DFT results

1. ordered Sr$_{0.5}$Ca$_{0.5}$Si$_2$ [P$\bar{3}$m1, trigonal]: DFT-PBEsol theoretical VBM–CBM gap 0.00 eV
2. LaPdSb2 [P4/nmm]: OFR2 theoretical VBM–CBM gap 0.00 eV
3. alpha-Ga2O3 [R-3c], (11-20) surface, 7.5 Å film: HISS theoretical VBM–CBM gap 4.35 eV; vs experiment: bulk Ga2O3 (α, corundum, R-3c): band gap = 5.1 eV
4. Sc$_2$PdAg [Fm$\bar{3}$m, cubic]: DFT-PBEsol theoretical VBM–CBM gap 0.00 eV
5. CoNi$_2$Cu$_2$ [P$\bar{3}$m1, trigonal], (0001) facet, film thickness 10.2 Å: hybrid DFT (HSE06) theoretical VBM–CBM gap 0.00 eV
6. MnFe$_3$Sn$_2$F$_{12}$ [C2, monoclinic]: PBEsol+DMFT (remark: doubtful: the cells may differ in a second way, such as a distortion that only some of them made, so their differences needn't come from the stated change) theoretical VBM–CBM gap 4.36 eV
7. TaRu$_5$Si$_4$ [P4/mmm, tetragonal], (101) facet, film thickness 11.4 Å: DFT-PBEsol theoretical VBM–CBM gap 0.00 eV
8. Zr2Sn [I4/mcm]: hybrid DFT (HSE06) theoretical VBM–CBM gap 0.00 eV
9. CdSn$_2$Te$_3$ [I4/mmm, tetragonal], (100) facet, film thickness 8.8 Å: OFR2 theoretical VBM–CBM gap 0.37 eV
10. ordered HgS$_{0.4}$Te$_{0.6}$ [I$\bar{4}$m2, tetragonal]: DFT (r2SCAN) theoretical VBM–CBM gap 0.00 eV
11. Bi$_2$S$_2$Se [R$\bar{3}$m, rhombohedral], sheet, 2-layer: N12-SX theoretical VBM–CBM gap 1.73 eV
12. RhNi$_3$, (100) film, t$_{film}$ ≈ 8 Å, surface ∥ parent {0001}_hex, Fe replacing the outermost Ni: hybrid DFT (HSE06) theoretical VBM–CBM gap 0.00 eV